Calculations on an O atom (bonded to 2 In and 1 Ga; 3.80 Å from the defect) at interstitial H (charge +1; as a hydroxyl; nearest metals Ga at 2.3 Å, Zn at 2.4 Å, Zn at 2.5 Å, Ga at 2.6 Å and Zn at 3.2 Å) in InGaZnO4 (amorphous, quench rate = 3 K/ps) with r2SCAN meta-GGA (remark: such values missed their lab check; a learned potential made the glass) yield a ¹⁷O NMR quadrupolar coupling parameter C_Q of 4.14 MHz and an asymmetry parameter η of the electric field gradient tensor of 0.45.